Simulation summary

| Formula | Symmetry | Case | Theory | Result |
|---|---|---|---|---|
| CuMg2WO6 | P2_1/c | - | DFT-r2SCAN | b-axis hole mass m_h,b 6.1 m0; valence-band hole effective mass at an angle of 5° to a 9.5 m0; hole effective mass at 5° from the c* axis 16 m0 |
| NbFeOsAl | F-43m | Os-189 Moessbauer spectrometry | DFT-r2SCAN | δ(Os) relative to the ¹⁸⁹Ir source -0.58 mm/s; Os quadrupole interaction eQV_zz 0.00 mm/s |